crystal	symmetry	case	method	remark	result	experimental value
ordered Hf$_{0.5}$Zr$_{0.5}$Si	P2$_{1}$/m, monoclinic	-	vdW-DF	doubtful: it includes the strain energy of another functional's geometry	heat of formation -0.73 eV per atom	-
ordered InSe$_{0.75}$S$_{0.25}$	P3m1, trigonal	Cd substitutional on In (Cd$_\text{In}$) (site 1 of 4), 1 in every 16 substituted	MACE-MPA-0 (machine-learned potential)	doubtful: it includes the strain energy of another functional's geometry	energy of substitution 0.61 eV	-
Si$_{4}$GeCSn$_{2}$	Cm, monoclinic	-	DFT (PBEsol)	-	average DOS within approximately ±0.4 eV of the Fermi level 0.145 states/eV per atom; ΔE$_{mix}$ vs. Cm Si$_{2}$GeSn and Cm Si$_{2}$CSn 9.774 meV/atom	-
Cs2O	R-3m	-	DFT (PBE)	-	computed bandgap energy 0.54 eV	band gap = 2.0 eV